DFT results

Task: estimate the r²SCAN+rVV10 with HSE06 band edges result for O at the F position in CaSn2F6 (P-1, #2) (crystallographic site 2i, (x, y, z) = (0.41, 0.94, 0.11)).
Answer: luminescence band width at room temperature for capture of an electron by the defect with charge 0 0.69 eV

Task: estimate the HSE06 result for Ba2MgGe2O7 (101) (P-421m, #113) (terminated by O (out of GeO) over Ba, 2 O, Ge (out of GeO) and MgO, from the bulk band edges).
Answer: ionization energy 6.89 eV

Task: estimate the RPA+ on HSE06's orbitals result for Mg hopping between interstitial positions in rutile SnO2 (2+ charge state) (remark: this method missed its lab check).
Answer: ΔEm ([0 0 1] direction) 0.29 eV

Q: What does HSE06 give for Ag2MgFeF7 weberite (013) (terminated by 2 F over F, from the bulk band edges)?
A: The CBM depth below vacuum is 4.03 eV.

Task: estimate the r²SCAN with HSE06 band edges result for antisite Au on the Zn sublattice in ZnAu2F8 (P21/c, #14).
Answer: donor level (0/+) above Ev 1.32 eV, donor level (0/+) below Ec 2.60 eV, acceptor level (-/0) above Ev 3.20 eV and acceptor level (-/0) below Ec 0.72 eV

Q: What does r²SCAN with HSE06 band edges give for F on O's site in Y2(CO3)3 (I213) (site 12b at 0.48 0 0.25, in the growth that favours it most) (remark: further charges may be stable)?
A: The defect formation enthalpy with the Fermi energy at midgap is 2.38 eV.

Q: What does r²SCAN give for Mn3RhSe6 (01-12) (R3, #146) (terminated by Se over Se and 2 Mn)?
A: The work function Φ is 5.13 eV.

Q: What does r²SCAN give for Mg5Rh (100) (C2/m, #12) (terminated by Mg over Mg and MgRh)?
A: The direction-averaged surface stress (tensile positive) is 0.4 N/m.